Simulation summary

At the r2SCAN meta-GGA level, MoRhIr4 (space group Cmmm) shows a Re(ε) at 633 nm of -17 and an imaginary part of the dielectric constant at a wavelength of 633 nm of 47.

At the r²SCAN+U+rVV10 level, Tl3In3CrBr8 (space group C2/m) shows a volume of 37 Å³/atom.

At the r2SCAN meta-GGA level, Cu4Au3Zn4 (space group Immm) shows a mean Cu Bader volume of 12.1 Å3, a mean Au Bader volume of 18.9 Å3 and a mean Zn Bader volume of 12.1 Å3.

Experimentally, GaPO4 (P3121) has a density of 3570 kg/m³, or 3.57 g/cm³. According to r2SCAN meta-GGA, GaPO4 (space group Cc) has a shear modulus G of 18.5 GPa, a modulus of elasticity of 48.1 GPa, a negative ratio of transverse to axial strain of 0.30, a D_calc of 3.41 g cm⁻³, a bulk modulus of 32.4 GPa and a universal anisotropy factor AU of 8.3.